Relaxed structures from a DFT study of interstitial Li at the perfect basal screw dislocation in GaN (P63mc)

They can include metastable forms and reference structures, such as a clean host or a free molecule. Learned potentials proposed many of the starting structures, and made any amorphous part.

The defect in the dipole's cell (Ga288LiN288, net moment 1 μB), relaxed in r2SCAN:
577
Lattice="16.6421 -15.5336 1.5917 16.5744 15.5336 -1.592 0 0 12.7345" pbc="T T T"
N 23.268 7.508 -0.749
Ga 10.364 8.086 -0.62
N 12.205 7.454 -0.47
Ga 21.424 8.111 -0.534
N 21.434 10.058 -0.509
Ga 12.207 10.669 -0.485
N 21.468 4.862 -0.404
Ga 12.22 5.503 -0.409
N 17.739 7.456 -0.409
Ga 15.9 8.091 -0.396
N 15.9 10.041 -0.404
Ga 17.739 10.678 -0.403
N 15.907 4.866 -0.302
Ga 17.745 5.504 -0.31
N 17.733 12.629 -0.333
Ga 15.894 13.263 -0.308
N 12.2 2.268 -0.171
N 17.716 2.271 -0.091
Ga 15.889 2.915 -0.122
Ga 21.392 2.901 -0.039
Ga 24.478 3.148 -0.023
Ga 29.764 2.913 0.149
N 15.919 -0.318 0.158
Ga 12.237 0.324 0.189
Ga 17.751 0.323 0.155
N 26.159 2.233 0.193
N 3.864 2.272 0.198
N 17.762 -2.911 0.344
Ga 15.927 -2.266 0.311
N 21.389 -0.384 0.284
N 12.247 -2.904 0.386
N 10.425 -0.316 0.378
N 23.042 2.116 0.386
Ga 10.413 -2.259 0.523
Ga 21.429 -2.311 0.464
Ga 23.195 0.246 0.467
Ga 26.112 5.553 0.543
N 10.413 -5.465 0.626
Ga 7.611 2.904 0.559
N 7.615 4.853 0.612
Ga 23.307 -4.847 0.681
N 23.293 -2.887 0.678
N 24.292 4.906 0.791
Ga 24.212 8.085 0.842
N 27.008 -5.494 0.948
Ga 6.703 -4.844 0.915
N 6.69 -2.889 0.949
Ga 9.445 5.491 0.97
N 9.431 7.444 0.958
Ga 27.01 -2.274 1.067
N 20.504 7.45 1.072
Ga 13.135 8.087 1.129
N 13.136 10.036 1.111
Ga 20.506 10.676 1.104
N 28.846 -2.916 1.199
Ga 4.854 -2.271 1.163
N 27.016 -0.328 1.212
N 9.392 2.252 1.25
N 13.146 4.863 1.207
Ga 20.511 5.496 1.19
N 14.975 7.455 1.195
Ga 18.665 8.088 1.175
N 18.666 10.041 1.179
Ga 14.975 10.674 1.189
Ga 6.644 0.35 1.306
N 18.665 4.867 1.288
Ga 14.982 5.504 1.275
N 14.971 12.625 1.269
Ga 18.659 13.264 1.266
N 4.838 -0.321 1.379
N 32.534 -0.32 1.438
Ga 28.837 0.319 1.389
Ga 13.13 2.916 1.411
Ga 1.148 0.325 1.466
N 20.375 2.24 1.527
N 14.959 2.273 1.484
Ga 18.597 2.913 1.506
N 15.017 -13.266 1.695
Ga 18.685 -12.615 1.735
Ga 14.993 0.324 1.732
N 28.816 2.267 1.722
N 13.168 -0.317 1.796
N 18.646 -0.338 1.78
Ga 20.475 0.305 1.831
Ga 4.798 2.924 1.83
N 13.191 -10.672 1.939
N 18.702 -10.666 1.898
Ga 15.027 -10.03 1.892
N 15.005 -2.908 1.916
Ga 18.674 -2.282 1.938
Ga 26.982 2.918 1.864
Ga 20.538 -10.025 1.994
N 15.015 -8.081 1.976
Ga 13.179 -7.439 2.035
Ga 18.693 -7.449 2.006
N 18.687 -5.504 2.007
Ga 15.012 -4.856 1.99
N 20.504 -2.946 2.047
Ga 13.17 -2.264 1.955
Ga 9.443 0.324 1.96
Li 24.264 1.906 2.024
N 6.591 2.241 2.019
N 20.535 -8.078 2.099
N 13.173 -5.492 2.059
Ga 20.528 -4.884 2.09
N 27.003 4.859 2.106
N 9.493 -8.046 2.18
Ga 9.475 -4.846 2.236
N 9.463 -2.897 2.154
N 24.259 -0.303 2.181
Ga 6.666 5.486 2.194
Ga 24.235 -7.451 2.312
N 24.239 -5.496 2.292
Ga 24.234 -2.26 2.296
N 23.284 7.382 2.437
N 7.638 -5.492 2.483
Ga 26.076 -4.86 2.531
Ga 7.639 -2.253 2.532
Ga 23.296 5.387 2.483
N 26.066 -2.908 2.625
N 10.389 4.853 2.603
Ga 10.366 8.081 2.564
Ga 21.45 8.063 2.645
N 7.684 -0.311 2.748
N 12.207 7.452 2.714
N 21.444 10.025 2.672
Ga 12.21 10.666 2.698
N 3.922 -2.905 2.755
Ga 29.774 -2.273 2.814
Ga 26.074 0.271 2.845
Ga 10.377 2.91 2.84
N 21.442 4.827 2.771
Ga 12.22 5.502 2.775
N 17.737 7.456 2.774
Ga 15.898 8.09 2.786
N 15.9 10.041 2.778
Ga 17.74 10.675 2.78
N 17.735 12.626 2.849
N 15.9 4.866 2.883
Ga 17.739 5.506 2.873
Ga 15.897 13.262 2.874
N 2.079 -0.32 3.031
N 29.775 -0.323 2.967
Ga 3.903 0.336 3.018
Ga 31.606 0.318 3.045
N 12.2 2.267 3.014
N 17.677 2.267 3.114
Ga 15.864 2.916 3.072
Ga 21.324 2.866 3.079
N 17.764 -13.263 3.304
Ga 15.935 -12.621 3.303
N 15.904 -0.322 3.347
Ga 17.731 0.32 3.344
N 22.966 2.06 3.286
Ga 29.748 2.911 3.323
Ga 12.236 0.322 3.373
N 25.948 2.234 3.407
N 3.865 2.271 3.381
N 15.944 -10.672 3.471
Ga 17.779 -10.03 3.496
N 17.755 -2.916 3.536
Ga 15.921 -2.27 3.498
N 21.365 -0.408 3.472
N 21.467 -10.66 3.587
Ga 12.266 -10.029 3.557
N 12.249 -8.079 3.629
N 17.772 -8.083 3.59
Ga 15.935 -7.444 3.571
N 15.93 -5.496 3.584
Ga 17.769 -4.863 3.592
N 12.245 -2.91 3.57
Ga 21.421 -2.325 3.649
N 10.425 -0.319 3.56
Ga 21.466 -7.451 3.71
N 21.465 -5.502 3.702
Ga 12.248 -4.856 3.657
Ga 10.411 -2.263 3.707
Ga 23.172 0.24 3.706
Ga 7.612 2.904 3.743
Ga 26.053 5.49 3.745
Ga 10.413 -7.433 3.775
N 10.409 -5.487 3.814
N 7.616 4.852 3.796
N 23.304 -8.095 3.882
Ga 23.304 -4.86 3.866
N 23.284 -2.908 3.867
Ga 24.201 8.066 4.009
N 27.011 -5.501 4.133
Ga 6.702 -4.85 4.096
N 6.69 -2.896 4.132
N 24.231 4.833 4.119
N 9.432 7.442 4.143
Ga 9.445 5.49 4.155
Ga 4.855 -2.273 4.345
Ga 27.016 -2.286 4.259
N 20.506 7.444 4.255
Ga 13.135 8.087 4.313
N 13.137 10.036 4.296
Ga 20.508 10.67 4.279
N 28.852 -2.92 4.383
N 27.036 -0.337 4.416
N 9.393 2.252 4.434
Ga 24.141 2.902 4.385
N 13.145 4.863 4.392
Ga 20.508 5.491 4.365
N 14.975 7.455 4.38
Ga 18.667 8.086 4.355
N 18.667 10.039 4.362
Ga 14.976 10.673 4.372
Ga 18.66 13.262 4.448
Ga 6.645 0.35 4.488
N 18.661 4.868 4.47
Ga 14.98 5.505 4.461
N 14.975 12.623 4.452
N 4.839 -0.322 4.561
N 32.539 -0.321 4.617
Ga 1.152 0.324 4.646
Ga 28.851 0.314 4.576
Ga 13.124 2.916 4.601
N 14.95 2.273 4.681
N 20.373 2.253 4.715
Ga 18.59 2.916 4.69
N 15.006 -13.266 4.875
Ga 18.687 -12.616 4.917
Ga 14.987 0.324 4.921
N 28.804 2.263 4.895
N 13.163 -0.319 4.982
N 18.643 -0.334 4.967
Ga 20.466 0.32 5.005
Ga 4.799 2.924 5.013
Ga 26.972 2.908 5.01
N 13.189 -10.675 5.123
N 18.704 -10.666 5.08
Ga 15.023 -10.031 5.075
N 15.002 -2.909 5.103
Ga 13.166 -2.266 5.139
Ga 18.675 -2.278 5.124
Ga 9.443 0.324 5.143
Ga 20.539 -10.025 5.178
N 15.013 -8.081 5.161
Ga 13.175 -7.442 5.216
Ga 18.695 -7.446 5.19
N 13.172 -5.495 5.242
N 18.691 -5.499 5.193
Ga 15.009 -4.857 5.174
N 6.591 2.24 5.203
N 20.535 -8.079 5.285
Ga 20.531 -4.873 5.283
N 9.461 -2.901 5.337
N 20.509 -2.929 5.251
N 24.277 -0.349 5.333
N 27.006 4.852 5.289
N 9.472 -8.09 5.37
Ga 9.47 -4.851 5.416
Ga 6.666 5.487 5.379
Ga 24.236 -7.454 5.497
N 24.24 -5.499 5.478
Ga 24.24 -2.285 5.478
N 23.271 7.449 5.635
N 7.635 -5.506 5.66
Ga 26.08 -4.869 5.716
Ga 7.639 -2.253 5.713
Ga 23.265 5.5 5.712
N 26.072 -2.922 5.81
N 10.389 4.853 5.788
Ga 10.367 8.08 5.75
Ga 21.43 8.088 5.831
N 3.923 -2.909 5.934
N 7.685 -0.311 5.931
N 12.208 7.452 5.899
N 21.437 10.041 5.857
Ga 12.21 10.668 5.882
Ga 29.78 -2.275 5.997
Ga 26.046 0.316 6.001
Ga 10.375 2.911 6.027
N 21.436 4.865 5.964
Ga 12.221 5.502 5.961
N 17.738 7.458 5.957
Ga 15.898 8.091 5.97
N 15.9 10.041 5.963
Ga 17.74 10.676 5.961
N 17.735 12.627 6.032
N 29.792 -0.324 6.146
N 23.169 2.222 6.117
N 15.902 4.867 6.067
Ga 17.74 5.508 6.056
Ga 15.897 13.263 6.058
N 2.08 -0.321 6.214
Ga 3.904 0.337 6.201
Ga 31.618 0.32 6.225
N 12.199 2.269 6.203
Ga 21.377 2.906 6.21
N 17.689 2.272 6.308
Ga 15.872 2.917 6.261
N 17.767 -13.264 6.483
Ga 15.94 -12.619 6.476
N 15.908 -0.319 6.533
Ga 17.736 0.326 6.531
Ga 29.769 2.918 6.484
N 15.948 -10.67 6.65
N 21.434 -0.329 6.643
Ga 12.235 0.324 6.558
N 3.866 2.271 6.563
N 26.014 2.268 6.617
Ga 12.261 -10.027 6.733
Ga 17.782 -10.027 6.677
N 17.757 -2.908 6.724
Ga 15.921 -2.267 6.682
N 10.424 -0.317 6.744
N 21.468 -10.66 6.771
N 12.245 -8.077 6.811
N 17.774 -8.079 6.774
Ga 15.937 -7.441 6.752
N 15.932 -5.493 6.767
Ga 12.246 -4.855 6.837
Ga 17.77 -4.856 6.777
N 12.243 -2.91 6.755
Ga 21.451 -2.276 6.83
Ga 23.246 0.343 6.779
Ga 10.405 -7.436 6.946
Ga 21.467 -7.448 6.894
N 21.469 -5.498 6.887
Ga 10.411 -2.26 6.888
Ga 7.611 2.904 6.928
Ga 26.07 5.522 6.921
N 10.407 -5.487 6.991
N 7.616 4.853 6.981
N 23.304 -8.094 7.067
Ga 23.306 -4.857 7.053
N 23.291 -2.905 7.054
Ga 24.211 8.118 7.192
N 27.013 -5.502 7.32
Ga 6.701 -4.846 7.272
N 6.69 -2.892 7.312
N 24.245 4.886 7.288
Ga 9.445 5.491 7.339
N 9.432 7.443 7.328
Ga 27.02 -2.272 7.431
Ga 24.257 2.945 7.419
N 20.499 7.462 7.442
Ga 4.854 -2.272 7.525
Ga 13.135 8.088 7.497
Ga 18.66 8.094 7.54
N 13.137 10.038 7.48
N 18.664 10.045 7.546
Ga 20.503 10.683 7.463
N 28.854 -2.916 7.564
N 27.045 -0.322 7.565
N 9.39 2.253 7.619
N 13.148 4.864 7.577
Ga 14.984 5.505 7.647
Ga 20.497 5.511 7.554
N 14.976 7.456 7.564
Ga 14.976 10.674 7.556
N 14.975 12.625 7.636
Ga 18.657 13.266 7.632
N 4.838 -0.321 7.745
Ga 28.864 0.317 7.748
Ga 6.644 0.351 7.672
N 18.665 4.869 7.654
N 32.54 -0.32 7.802
Ga 1.153 0.325 7.83
Ga 13.13 2.917 7.787
N 14.959 2.275 7.869
N 20.466 2.28 7.866
Ga 18.643 2.917 7.859
N 15.02 -13.265 8.048
Ga 18.688 -12.615 8.098
N 18.679 -0.317 8.144
Ga 14.991 0.326 8.105
N 28.872 2.265 8.065
N 13.166 -0.316 8.166
Ga 20.506 0.341 8.187
Ga 4.797 2.925 8.197
Ga 27.075 2.942 8.158
N 13.197 -10.668 8.294
N 18.705 -10.665 8.262
Ga 15.03 -10.026 8.253
N 15.015 -8.077 8.342
N 15.003 -2.905 8.287
Ga 13.168 -2.263 8.322
Ga 18.688 -2.266 8.304
Ga 9.443 0.325 8.327
Ga 20.539 -10.024 8.361
Ga 13.179 -7.434 8.393
Ga 18.699 -7.439 8.373
N 13.174 -5.488 8.423
N 18.698 -5.49 8.376
Ga 15.011 -4.852 8.356
N 20.526 -2.902 8.423
N 6.589 2.241 8.387
N 20.536 -8.078 8.468
Ga 20.538 -4.854 8.461
N 9.464 -2.889 8.518
N 24.293 -0.3 8.483
N 27.035 4.885 8.454
N 9.474 -8.063 8.553
Ga 9.477 -4.835 8.594
Ga 24.245 -2.25 8.647
Ga 6.666 5.488 8.562
Ga 24.237 -7.45 8.681
N 24.243 -5.495 8.662
N 7.641 -5.469 8.842
Ga 23.257 5.579 8.844
N 23.264 7.514 8.799
Ga 26.08 -4.857 8.896
Ga 7.639 -2.251 8.895
Ga 10.365 8.086 8.933
N 26.072 -2.905 8.984
N 10.39 4.854 8.971
Ga 21.421 8.114 9.015
N 21.432 10.062 9.042
N 3.921 -2.899 9.117
N 7.684 -0.309 9.114
Ga 26.08 0.336 9.147
N 21.448 4.896 9.144
Ga 12.22 5.504 9.143
N 12.206 7.454 9.082
N 17.739 7.457 9.143
N 15.9 10.042 9.147
Ga 12.208 10.672 9.065
Ga 17.738 10.68 9.147
Ga 29.779 -2.274 9.181
N 23.218 2.257 9.19
Ga 10.376 2.911 9.21
Ga 17.748 5.505 9.244
Ga 15.899 8.091 9.155
N 17.733 12.631 9.217
Ga 15.894 13.264 9.244
N 29.788 -0.324 9.331
N 15.911 4.866 9.252
N 2.077 -0.317 9.4
Ga 3.902 0.338 9.385
Ga 31.617 0.32 9.41
N 12.199 2.269 9.384
Ga 15.9 2.916 9.441
Ga 21.428 2.945 9.399
N 17.734 2.277 9.481
N 17.77 -13.263 9.665
Ga 15.944 -12.618 9.657
N 15.923 -0.314 9.712
Ga 12.236 0.325 9.742
Ga 17.754 0.329 9.709
N 3.863 2.273 9.747
N 26.141 2.281 9.717
Ga 29.793 2.92 9.673
N 15.949 -10.669 9.831
N 21.464 -0.305 9.824
Ga 12.287 -10.01 9.909
Ga 17.783 -10.026 9.859
Ga 15.938 -7.438 9.935
N 15.934 -5.49 9.949
N 12.246 -2.903 9.938
N 17.763 -2.903 9.9
Ga 15.927 -2.264 9.863
N 10.425 -0.314 9.928
Ga 23.278 0.383 9.947
N 21.467 -10.659 9.954
N 12.257 -8.063 9.992
N 17.775 -8.078 9.954
Ga 17.773 -4.852 9.958
Ga 12.253 -4.847 10.021
Ga 21.463 -2.262 10.011
Ga 10.422 -7.41 10.121
Ga 21.468 -7.445 10.074
N 21.473 -5.494 10.063
Ga 10.413 -2.256 10.072
Ga 7.61 2.905 10.11
Ga 26.119 5.582 10.084
N 23.304 -8.092 10.25
N 10.412 -5.467 10.17
Ga 23.309 -4.846 10.231
N 23.3 -2.888 10.226
N 7.615 4.853 10.163
Ga 24.455 3.11 10.287
N 24.27 5.043 10.368
Ga 24.217 8.122 10.374
N 27.01 -5.495 10.502
Ga 6.7 -4.835 10.461
N 6.689 -2.883 10.497
Ga 9.444 5.493 10.521
N 9.431 7.445 10.51
Ga 27.015 -2.265 10.611
N 20.503 7.464 10.628
N 28.849 -2.912 10.749
Ga 4.852 -2.267 10.71
N 27.03 -0.313 10.746
Ga 20.512 5.509 10.749
N 14.975 7.455 10.747
Ga 13.135 8.089 10.68
Ga 18.662 8.094 10.726
N 13.136 10.039 10.663
N 18.664 10.046 10.73
Ga 14.975 10.675 10.74
Ga 20.501 10.69 10.651
N 9.39 2.253 10.802
N 13.149 4.864 10.759
N 18.679 4.867 10.842
Ga 14.984 5.504 10.827
N 14.971 12.625 10.82
Ga 18.656 13.268 10.817
N 4.837 -0.318 10.929
Ga 28.86 0.313 10.933
Ga 6.644 0.352 10.856
N 32.535 -0.319 10.99
Ga 1.149 0.326 11.016
N 14.963 2.274 11.038
Ga 13.134 2.917 10.964
Ga 18.678 2.914 11.049
N 20.526 2.28 11.063
N 15.036 -13.266 11.234
Ga 18.685 -12.614 11.284
N 13.17 -0.315 11.347
N 18.685 -0.316 11.323
Ga 14.996 0.326 11.284
N 28.893 2.26 11.25
Ga 27.102 2.918 11.346
N 18.702 -10.664 11.447
Ga 15.035 -10.025 11.438
Ga 20.517 0.331 11.375
Ga 4.796 2.924 11.381
N 13.203 -10.666 11.478
Ga 20.538 -10.024 11.544
N 15.019 -8.076 11.525
Ga 15.013 -4.851 11.54
N 15.006 -2.904 11.467
Ga 13.171 -2.261 11.505
Ga 18.69 -2.269 11.485
Ga 9.443 0.325 11.512
N 20.536 -8.076 11.649
Ga 13.183 -7.431 11.58
Ga 18.697 -7.443 11.556
N 13.175 -5.485 11.608
N 18.695 -5.496 11.557
Ga 20.536 -4.865 11.636
N 20.523 -2.92 11.586
N 6.589 2.242 11.57
N 27.031 4.87 11.63
N 9.497 -8.019 11.731
N 9.465 -2.888 11.703
N 24.256 -0.272 11.686
Ga 6.665 5.487 11.745
N 24.24 -5.491 11.843
Ga 9.48 -4.834 11.78
Ga 24.235 -2.242 11.827
Ga 24.236 -7.447 11.863
N 7.642 -5.464 12.028
Ga 23.269 5.581 12.021
Ga 26.076 -4.851 12.078
Ga 7.639 -2.251 12.082
N 26.064 -2.895 12.166
N 10.389 4.854 12.153
N 3.92 -2.895 12.303
N 7.684 -0.308 12.3
Ga 26.06 0.311 12.341
Ga 29.774 -2.273 12.368
Ga 10.377 2.911 12.391
N 29.776 -0.323 12.522
N 2.076 -0.316 12.584
Ga 3.902 0.337 12.57
Ga 31.607 0.32 12.598
N 17.766 -13.262 12.854
Ga 15.938 -12.62 12.852
N 15.945 -10.671 13.021
Ga 17.781 -10.029 13.045
N 21.466 -10.659 13.137
Ga 12.288 -10.017 13.097
N 17.774 -8.082 13.138
Ga 15.937 -7.441 13.121
N 15.932 -5.493 13.133
Ga 17.771 -4.859 13.14
N 12.258 -8.069 13.177
N 21.47 -5.497 13.246
Ga 12.254 -4.847 13.207
Ga 10.427 -7.406 13.317
Ga 21.468 -7.448 13.257
N 23.304 -8.093 13.432
